First-principles data

r2SCAN predicts that NiSn4 in P4/mmm has a ΔH$_f$ of 0.00 eV per atom.